Simulation summary

When CaZrSn2O7 (C2) is calculated with r2SCAN meta-GGA, the density is 4.743 g/cm³, the mean distance to the nearest neighbour is 1.992 Å, the lattice constant a is 6.783 Å, the lattice constant b is 9.363 Å, the lattice constant c is 5.380 Å and the β of the conventional cell is 99.90 °.
We ran r2SCAN meta-GGA on YAlIn2F8 (P-1) and found that its density is 4.372 g/cm³, its mean distance to the nearest neighbour is 2.001 Å, its lattice constant a is 5.158 Å, its lattice constant b is 5.639 Å, its lattice constant c is 7.206 Å and its mean distance from Al to its 6 nearest neighbours is 1.816 Å.
We ran r2SCAN meta-GGA on CaTlSbBr2F4 (C2) and found that its density is 4.516 g/cm³, its mean distance to the nearest neighbour is 2.420 Å, its lattice constant a is 6.406 Å, its lattice constant b is 11.12 Å, its lattice constant c is 6.277 Å and its β of the conventional cell is 98.17 °.
We ran r2SCAN meta-GGA on Ba4Ag3AuSb4 (C2) and found that its density is 6.753 g/cm³, its mean distance to the nearest neighbour is 3.059 Å, its lattice constant a is 6.772 Å, its lattice constant b is 16.70 Å, its lattice constant c is 6.772 Å and its β of the conventional cell is 90.21 °.